DFT results

GaCdGd [P-62m] was studied in r²SCAN, where its mean Bader basin volume (Gd) equals 19.7 Å³, its mean Bader basin volume (Cd) equals 23.4 Å³ and its mean Bader basin volume (Ga) equals 24.3 Å³.
LuNO<sub>5</sub>H<sub>2</sub> [P2<sub>1</sub>] was studied in r2SCAN+rVV10, where its mean Bader basin volume (Lu) equals 11.4 Å³, its mean Bader basin volume (N) equals 5.1 Å³, its mean Bader basin volume (H) equals 2.1 Å³ and its mean Bader basin volume (O) equals 12.5 Å³.
Within r²SCAN, LaY2Mg [Immm] is found to have a mean Bader basin volume (La) of 34.4 Å³, a mean Bader basin volume (Y) of 30.9 Å³ and a mean Bader basin volume (Mg) of 31.8 Å³.
Tl2YAcSe4 [P2/m] was studied in r2SCAN+rVV10, where its mean Bader basin volume (Tl) equals 32.0 Å³, its mean Bader basin volume (Y) equals 15.9 Å³, its mean Bader basin volume (Ac) equals 25.3 Å³ and its mean Bader basin volume (Se) equals 36.2 Å³.
EuNaAsS<sub>4</sub> [Ama2] was studied in r²SCAN, where its mean Bader basin volume (Na) equals 9.8 Å³, its mean Bader basin volume (Eu) equals 20.4 Å³, its mean Bader basin volume (As) equals 14.2 Å³ and its mean Bader basin volume (S) equals 31.0 Å³.
NpAg<sub>2</sub>BaBr<sub>8</sub> [P-1] was studied in r2SCAN+U, where its mean Bader basin volume (Ag) equals 24.1 Å³, its mean Bader basin volume (Ba) equals 29.7 Å³, its mean Bader basin volume (Np) equals 19.6 Å³ and its mean Bader basin volume (Br) equals 40.0 Å³.
Within r²SCAN, Pt<sub>9</sub>VY<sub>2</sub> [P4/mmm] is found to have a mean Bader basin volume (Y) of 12.1 Å³, a mean Bader basin volume (V) of 9.2 Å³ and a mean Bader basin volume (Pt) of 18.1 Å³.
Within r²SCAN, Zn<sub>5</sub>Co<sub>2</sub>Ti<sub>4</sub> [P2/m] is found to have a mean Bader basin volume (Ti) of 11.0 Å³, a mean Bader basin volume (Co) of 15.3 Å³ and a mean Bader basin volume (Zn) of 17.3 Å³.
Within r²SCAN, MnRuPtAl [F-43m] is found to have a mean Bader basin volume (Mn) of 9.7 Å³, a mean Bader basin volume (Ru) of 18.7 Å³, a mean Bader basin volume (Pt) of 22.0 Å³ and a mean Bader basin volume (Al) of 5.2 Å³.
Ba2ZnF6 [P21/c] was studied in r²SCAN, where its mean Bader basin volume (Ba) equals 24.0 Å³, its mean Bader basin volume (Zn) equals 8.4 Å³ and its mean Bader basin volume (F) equals 15.9 Å³.
Rb4NaCuO2Se [P4/mmm] was studied in r2SCAN+rVV10, where its mean Bader basin volume (Rb) equals 29.5 Å³, its mean Bader basin volume (Na) equals 11.0 Å³, its mean Bader basin volume (Cu) equals 26.2 Å³, its mean Bader basin volume (O) equals 18.2 Å³ and its mean Bader basin volume (Se) equals 52.2 Å³.
Within r²SCAN, Nb<sub>2</sub>BC [Cmcm] is found to have a mean Bader basin volume (Nb) of 12.3 Å³, a mean Bader basin volume (B) of 10.0 Å³ and a mean Bader basin volume (C) of 11.5 Å³.
Within r2SCAN+rVV10, Bi<sub>6</sub>Al<sub>2</sub>Ca<sub>5</sub> [Pbam] is found to have a mean Bader basin volume (Ca) of 15.4 Å³, a mean Bader basin volume (Al) of 14.5 Å³ and a mean Bader basin volume (Bi) of 48.6 Å³.
Within r²SCAN, ZrB [Pnma] is found to have a mean Bader basin volume (Zr) of 14.5 Å³ and a mean Bader basin volume (B) of 12.7 Å³.
Within r²SCAN, InAgMg<sub>2</sub> [I4/mmm] is found to have a mean Bader basin volume (Mg) of 7.0 Å³, a mean Bader basin volume (Ag) of 30.9 Å³ and a mean Bader basin volume (In) of 35.9 Å³.
Within r²SCAN, AlAgCaF<sub>6</sub> [P-31c] is found to have a mean Bader basin volume (Ag) of 19.4 Å³, a mean Bader basin volume (Ca) of 12.3 Å³, a mean Bader basin volume (Al) of 3.0 Å³ and a mean Bader basin volume (F) of 14.2 Å³.